DFT results

r2SCAN-D4//ωB97X-D3(BJ) predicts that the gas-phase dissociation FeBr → Fe + Br (remark: not checked against measurements; includes a large, rough spin-orbit shift; a ground state's spin is unsure) has a bond dissociation energy at 0 K of 3.31 eV. ωB97M-V//ωB97X-D3(BJ) predicts that the gas-phase dissociation ZrCl(NMe2)2 → ZrCl(NMe2) + NMe2 (remark: not checked against measurements; a ground state's spin is unsure) has a bond dissociation energy at 0 K of 4.03 eV. CCSD(T)//ωB97X-D3(BJ) gives the gas-phase dissociation AuMe(CO) → Au(CO) + CH3 (remark: not checked against measurements) a bond dissociation energy at 0 K of 3.49 eV. CCSD(T)//ωB97X-D3(BJ) predicts that the gas-phase dissociation SiMe(NMe2)2 → Si(NMe2)2 + CH3 (remark: not checked against measurements) has a bond dissociation energy at 0 K of 1.69 eV. ωB97M-V//ωB97X-D3(BJ) predicts that the gas-phase dissociation Al(iPr)Cl → Al(iPr) + Cl (remark: not checked against measurements) has a bond dissociation energy at 0 K of 3.60 eV. PBE0-D3(BJ)//ωB97X-D3(BJ) predicts that the gas-phase dissociation WCp2 → WCp + Cp (remark: not checked against measurements; a ground state's spin is unsure; a structure keeps a stray imaginary mode) has a bond dissociation energy at 0 K of 5.83 eV. ωB97M-V//ωB97X-D3(BJ) gives the gas-phase dissociation HfCpF → HfCp + F (remark: not checked against measurements; spin-contaminated) a bond dissociation energy at 0 K of 6.93 eV. ωB97M-V//ωB97X-D3(BJ) gives the gas-phase dissociation IrCp(CO)(N2) → IrCp(N2) + CO (remark: not checked against measurements) a bond dissociation energy at 0 K of 2.66 eV.